crystal  space group  theory  result  experimental value
Co3Ni  C2/m  DFT (r2SCAN)  magnetization 1.69 T; spin polarisation at the Fermi level -75 %  -
Sc2ZrIn  P4/mmm  DFT (r2SCAN)  magnetization 0.30 T; spin polarisation at the Fermi level 12 %  -
Y6Se2S3  R-3m  DFT (r2SCAN)  magnetization 0.047 T; spin polarisation at the Fermi level -17 %  -
CrP2O7  P2_1/c  r²SCAN+U  magnetization 0.19 T  -
K2PaCl4F2  C2/m  r²SCAN+rVV10  magnetization 0.052 T  -
Ce3GaS6  Cmc2_1  DFT (r2SCAN)  magnetization 0.14 T  -
Ce6TiSi2S14  P3  DFT (r2SCAN)  magnetization 0.18 T  -
KCu3O2(AsO4)2  C2/m  DFT (r2SCAN)  magnetization 0.11 T  -
La4Ag3  I4/mmm  DFT (r2SCAN)  magnetization 0.12 T; spin polarisation at the Fermi level 6 %  -
Pd8CuAg2  C2/m  DFT (r2SCAN)  magnetization 0.093 T; spin polarisation at the Fermi level -24 %  -
yttrium iron garnet (Y3Fe5O12)  Ia-3d  r²SCAN+U  magnetization 0.24 T  saturation magnetisation 0.174 T (garnet)
Ti2VMn5B2  P4/mbm  DFT (r2SCAN)  magnetization 0.68 T; spin polarisation at the Fermi level -55 %  -